- a bilayer of α-In2Se3-type Ga2Te3 (fourfold side down) with its upper layer shifted 5/6 of the cell's long diagonal from AbBcA AbBcA stacking, sites lettered from the bottom, anions in capitals, AbBcA BcCaB is at 1/3: r2SCAN+rVV10 (remark: not checked against measurements; rough, as the gap is nearly or fully closed; a layer's own planes slip at some shifts, so it may keep its form only by symmetry) energy relative to AbBcA BcCaB stacking 25.87 meV per unit cell, interlayer spacing between the facing atomic planes 3.571 Å, electrostatic potential step (vacuum above minus below) -1005.9 mV
- AlNi (Pm-3m), vacancy-mediated migration of K, on Ni's site, paired with a vacancy of Ni, rich limits set by the pure elements or spontaneous vacancies, ignoring other compounds: optB86b-vdW on r2SCAN geometries (remark: the same calculation in r2SCAN missed its lab check; may not be converged with the cell's size; an upper bound; diffusion in real samples may be far faster) activation energy of diffusion with equilibrium vacancies (Ni-rich) 3.37 eV, activation energy of diffusion with equilibrium vacancies (Al-rich) 2.31 eV
- hydroxylated (-111) face of monoclinic-phase HfO2 with singly coordinated OH at 2.3 nm⁻² and bridging OH at 2.3 nm⁻², band of the O-H stretch of hydrogen-bonded OH bonded to Ga and Hf (one mode per cell) at the reacting site after the step O-H* + GaEt3 → O-GaEt2* + C2H6, 1.3 nm² cell: rev-vdW-DF2 (remark: the product may have lower forms) mean length of the stretching bonds 0.977 Å
- bare Ge(100), with buckled dimers (p(2×2)), band of the C-H stretch of CH3 bonded to N (the highest in wavenumber of 3 such; 3 modes per cell) at the reacting site after the step Hf(NMe2)4 → Hf(NMe2)3* + NMe2*, 1.3 nm² cell: PBEsol (remark: not checked against measurements; another conformer than in r2SCAN+rVV10; the product may have lower forms) infrared intensity (per cell, field normal to the surface) 47 km/mol
- amorphous InZnO_x (In/Zn = 5/1), O atom (neighbours In at 2.08 Å (which has 4 O), In at 2.10 Å (5 O), In at 2.17 Å (6 O); 2.49 Å from the defect) at interstitial H (charge -1; as H on metal; nearest metals In at 1.8 Å, In at 1.9 Å, In at 2.1 Å, Zn at 3.1 Å and In at 3.4 Å): LAK on r2SCAN geometries (remark: such values missed their lab check; a learned potential made the glass; the structure isn't a minimum in HSE06; usually not the lowest form at this charge) quadrupole coupling C_Q of ¹⁷O 5.04 MHz, field-gradient asymmetry η 0.35
- single oxygen vacancy near the interface between (100)-oriented orthorhombic Hf0.5Zr0.5O2 and the amorphous SiO2 beneath it, 1.8 Å into the amorphous SiO2 from interface 1, total charge 0, reaction: Si-Si + HF → Si-F + H-Si: HISS (remark: one path at one site in one model; an end point may not be fully relaxed; may include a change elsewhere in the stack; the path dips below its end; the products have a lower arrangement; not checked against measurements) energy of the final state relative to the neutral site alone and HF in the gas -0.55 eV
- TiO2:Mg (rutile, 1 Mg_Ti + 1 V_O in 8 f.u.), lowest arrangement found, (101) film clamped to the lattice of IrO2, space group P1, the ideal rutile cell's axes: LDA (remark: not checked against measurements; for one orientation of the dopants; the film keeps a shear from its dopants' order) lattice constant a 4.603 Å, lattice constant b 4.440 Å, lattice constant c 2.964 Å
- B1 MgO, Na–vacancy complex (Na_Mg–V_O), charge 0, spin 1/2, about C4v symmetry, nucleus: Mg with 5 O at 2.02 to 2.10 Å, 3.13 Å from the atom with the most spin, mean of 4 alike: HSE06 (remark: the isotropic part lacks core polarization) isotropic ²⁵Mg hyperfine coupling a -12.2 MHz, axial ²⁵Mg hyperfine coupling b (A∥ = a + 2b) -1.42 MHz
- diamond cubic Si (Fd-3m), Sr on Si's site, charge +1, 1 unpaired electron, Sr relaxed off the site, no free-carrier scattering, 1e20 defects/cm³: PBEsol (partly with r2SCAN force constants) + T-matrix and Boltzmann transport (remark: the same calculation in r2SCAN missed its lab check on dopants that give free carriers; leaves out scattering by the defect's spin or reorientation; rough, as its spin state depends on the k-points; rough, as an atom is too loosely held to be harmonic; rough, as it relaxed to another structure than r2SCAN's; that move may be an artifact of one k-point; sensitive to a small gap between the defect's levels) mean phonon-defect scattering rate from the force-constant change alone (1 THz) 32 ns⁻¹, mean phonon-defect scattering rate from the force-constant change alone (1.5 THz) 25 ns⁻¹, mean phonon-defect scattering rate from the force-constant change alone (2 THz) 25 ns⁻¹, mean phonon-defect scattering rate from the force-constant change alone (3 THz) 250 ns⁻¹, mean phonon-defect scattering rate from the force-constant change alone (4 THz) 210 ns⁻¹, mean phonon-defect scattering rate from the force-constant change alone (6 THz) 190 ns⁻¹
- amorphous GaZnO_x (Ga/Zn = 2/1), O atom (bonded to 2 Ga and 1 Zn; 2.85 Å from the defect) at an O vacancy (charge 0; the missing O was bonded to 2 Ga and 1 Zn; nearest metals Ga at 1.4 Å, Ga at 1.6 Å, Zn at 2.4 Å, Ga at 3.1 Å and Ga at 3.3 Å): HSE06 on r2SCAN geometries (remark: such values missed their lab check; a learned potential made the glass) quadrupole coupling C_Q of ¹⁷O 5.45 MHz
- aqueous reaction HOCl + H15FOSi10 (SMILES O[Si]1(F)[SiH]2[SiH2][SiH]3[SiH2][SiH]([SiH2]2)[SiH2][SiH]1[SiH2]3) → HCl + H15FO2Si10 (SMILES O[Si]1(F)O[SiH]2[SiH2][SiH]3[SiH2][SiH]([SiH2]2)[SiH2][SiH]1[SiH2]3), undissociated molecules at 1 mol/L in pure water, no explicit solvent: r2SCAN-D4/SMD//B3LYP-D4 (remark: checked against only a few measurements) Gibbs energy of reaction at 25 °C -426.5 kJ/mol
- TaC (Fm-3m), freestanding [110]-oriented nanowire, 1.04 nm in diameter,, 24 atoms per repeat, as Ta12C12, in a competing spin state with moments of up to 0.11 μB that sum to 0.19 μB: r2SCAN relative energy per 24-atom cell (above its nonmagnetic state) 0.00 eV